Simulation summary

DFT-HSE06 run on an N vacancy with added H and F near the interface of Al2O3 on GaN(0001), 1.5 Å into the GaN from interface 1, the Ga face, (0001), of GaN against Al2O3 (remark: one site in one model; this method missed its lab check) finished: isotropic Ga-69 hyperfine coupling constant of the atom with the largest spin density, charge state 0 = 2656.0 MHz
harmonic transition-state theory on RPBE//rev-vdW-DF2 run on the reaction SiHCl3* → SiCl3* + H* on Si-terminated Mo3Si(110) precovered with 3.0 CO per nm², 1.35 nm² cell (remark: any barrier to entering the layer is left out; may be too fast, as any rise to the separated fragments isn't counted) finished: log10 of the unblocked reaction probability per gas-surface encounter at 300 °C (no blocking by the layer) = -8.7
PBE0-D3(BJ)//ωB97X-D3(BJ) run on the gas-phase dissociative ionization e⁻ + Zr(SiMe3)(OMe)3 → Zr(OMe)3 + SiMe3⁺ + 2 e⁻ (remark: not checked against measurements) finished: 0 K thermochemical threshold energy = 8.69 eV
HSE06 on r2SCAN geometries run on a-In-Ga-O (cation ratio In:Ga = 1:2), O atom (bonded to 4 In; 2.97 Å from the defect) at interstitial H (charge -1; as a hydroxyl; nearest metals In at 2.5 Å, In at 2.5 Å, Ga at 2.5 Å, Ga at 2.6 Å and In at 2.6 Å) (remark: such values missed their lab check; a learned potential made the glass; metals trap two of the electrons, and in HSE06 such forms are almost never as stable as charge +1) finished: ¹⁷O NMR quadrupolar coupling parameter C_Q = -3.14 MHz
ωB97M-V/C-PCM//B3LYP-D4 run on rupture of the Si–N linkage upon H2F3⁻ attack on Si(NH2)F2–N(SiH3)2 (a molecular model of silicon nitride) in aqueous media, associative attack at 1 molar etchant, with 3 more water molecules included explicitly (remark: this method missed its lab check) finished: free energy of TS4 (2 hydrogen transfers) relative to the isolated reactants at 25 °C = -39.9 kJ/mol, Gibbs free energy of the fourth intermediate (adduct) relative to the separated reactants at 25 °C = -70.0 kJ/mol, Gibbs energy at 25 °C of the fifth transition state, in which the silicon–nitrogen bond breaks, measured from the separate reactants = -50.6 kJ/mol, ΔG of the product complex vs. separated reactants (25 °C) = -128.9 kJ/mol
HISS + one-dimensional multiphonon theory with HSE06 coupling run on monoclinic Ga1 In1 O4 Zn1 (space group P2/m), vacancy–Ga defect pair (VZn–GaZn), cation-ordered cell, M = 1 μB at charge 0, M = 0 μB at charge -1 (remark: one charge is never the lowest (negative U); such values missed their lab check badly, and real capture can be far faster) finished: direct MPE electron capture cross section at 300 K (initial charge 0) = 6.6e-19 cm²
transition-state theory on r2SCAN+rVV10 with RPBE's prefactor run on one In adatom at the A step of Co(0001), the step with a square microfacet (remark: this method missed its lab check on barriers; the prefactor is assumed, and may be tenfold off) finished: step-down rate per path via exchange with a step-edge atom at 25 °C = 1700 s⁻¹, step-down rate per path via exchange with a step-edge atom at 100 °C = 86000 s⁻¹, step-down rate per path via exchange with a step-edge atom at 250 °C = 7.5e+06 s⁻¹, step-down rate per path via exchange with a step-edge atom at 400 °C = 9e+07 s⁻¹
one-shot HSE06 on r2SCAN+rVV10 orbitals and geometries run on a free-standing (001) film of 6 cation layers cut from polar orthorhombic (Pca21) ZrO2, polar axis c, with 1 HCl taken up on each face per 27 Å² cell, faces named by its polarization as cut (remark: not checked against measurements; the film left that phase as it relaxed, and what it became depends on the search; sensitive to the arrangement of H; the k-mesh can miss a band edge) finished: E_vac − E_CBM at the positive polar face = 3.72 eV
DFT-r2SCAN run on Hf1 O4 Zr1 (space group Pc), Mg–C defect pair (MgHf–CO), polar orthorhombic phase, Hf and Zr in alternate (001) planes, charge -2, at a 3-fold site of O, C1 symmetry, local vibrational mode: the only one, mainly a stretch of O-C finished: fraction of the mode's kinetic energy localized on the defect's C atom = 0.68, mode kinetic energy fraction on O at 1.52 Å from the defect's C = 0.24
DFT (LDA) run on Si- and Ti-codoped o-ZrO2 (Pca2₁), Si at 3.12% and Ti at 3.12% of the cation sublattice, σ = 0, Zr30SiTiO64 SQS (one configuration), homogeneous P reversal through Pbcm, O anions traversing the metal planes (remark: not checked against measurements; the polar phase is strongly distorted) finished: energy barrier to polarisation reversal, ΔEb = 128.7 meV per formula unit, end-point energy difference of the switching path (final minus initial) at fixed dopant arrangement = -1.5 meV per formula unit, ½ΔP on switching, c-axis component = 77.1 μC cm⁻²
rev-vdW-DF2 run on alpha-quartz SiO2(10-10) carrying 7.6 vicinal silanols per square nanometre, band of the rock of CH3 bonded to Si (mixed with the antisymmetric Si-C stretch of CH3 bonded to Si; the 2nd highest in wavenumber of 3 such; 2 modes per cell) at the reacting site after the step O-H* + SiMe3(NMe2) → O-SiMe3* + HNMe2, computational cell 1.3 nm² in area (remark: not checked against measurements; the product may have lower forms) finished: per-cell infrared absorption intensity for light polarized normal to the surface = 1.0 km/mol
RPBE//rev-vdW-DF2 run on surface reaction SiClI(ads) → SiI(ads) + Cl(ads) on ScSi(010) with mixed Sc/Si termination (c < a < b) (remark: the saddle is mainly another motion than the bond's breaking) finished: activation barrier relative to the adsorbed reactant = 0.04 eV
DFT-r2SCAN run on an O vacancy near the interface of nitrided SiO2 on the polar faces of 4H-SiC, 2.1 Å into the amorphous SiO2 from interface 1, the Si face, (0001), of 4H-SiC against nitrided SiO2, total charge 0, reaction: Si-Si + H2O → Si-OH + H-Si (remark: one path at one site in one model; not checked against measurements) finished: energy barrier from the initial state to the transition state = 0.75 eV, reverse barrier = 2.64 eV, ΔE = E_final − E_initial = -1.89 eV
HSE06 on r2SCAN geometries run on a-Ga-Zn-O (cation ratio Ga:Zn = 1:2), Ga atom (neighbours O at 1.82, 1.83 and 1.84 Å; H at 1.70 Å; nearest metal Zn at 3.03 Å; 1.7 Å from the defect) at an O vacancy holding one H (charge 0; as H on metal; the missing O was bonded to 2 Ga and 1 Zn; nearest metals Zn at 1.6 Å, Ga at 1.9 Å, Ga at 2.1 Å, Zn at 3.1 Å and Zn at 3.5 Å) (remark: not checked against measurements; a learned potential made the glass; this method's Ga and In couplings were 30 to 70% too small in two measured radicals; the isotropic part lacks core polarization; this form is never the stable one in HSE06) finished: ⁶⁹Ga isotropic hyperfine coupling constant = 112 MHz, principal value of A(⁶⁹Ga) with the smallest magnitude = 103 MHz, ⁶⁹Ga hyperfine principal value (intermediate in magnitude) = 105 MHz, largest-magnitude principal value of the ⁶⁹Ga hyperfine tensor = 127 MHz
optB88-vdW//rev-vdW-DF2 run on the reaction Al(C2H5)3Cl* + RuCl(CO)3* → Al(C2H5)2Cl* + Ru(C2H5)Cl(CO)3* on Al/Ru-terminated RuAl(110) (remark: the same calculation in rev-vdW-DF2 missed its lab check; a bond is so stretched that an adsorbate may be little more than its pieces; a lower path, on which other bonds change too, may exist; the barrier may be far too high, as the path may not begin at the reactant's lowest pose; only an estimate, as no saddle converged) finished: ETS − EIS, with the reactants adsorbed separately as the initial state = 1.92 eV
HSE06-D3(BJ) on r2SCAN+rVV10 geometries run on antiparallel bilayer of GaSe-type AlSe on ZrS2 in AbC BaaB stacking, stacking order: bottom → top, anions: uppercase, in-plane lattices: strained to match (remark: not checked against measurements; sensitive to the layer spacing, which this method didn't relax) finished: energy relative to AbC AccA stacking = 17.63 meV per unit cell